compound & system & theory & remark & lowest principal elastic dipole moment at charge 0 (positive sign: defect expands the lattice) [eV] & intermediate principal elastic dipole component, charge 0 (sign convention: positive = expansive) [eV] & highest principal component of the elastic dipole tensor, P$_{max}$ (charge state 0, positive for expansion of the host) [eV] \\
\hline
gallium mononitride (GaN) & S-F pair (S$_\text{N}$–F$_\text{i}$), minimum-energy configuration at every charge state & r²SCAN & not checked against measurements & 23.1 & 24.2 & 26.1 \\
indium monophosphide (InP) & Au atom occupying an In lattice site (Au$_\text{In}$), minimum-energy configuration at every charge state & r²SCAN & the spin is unsure & -5.9 & -5.2 & 0.3 \\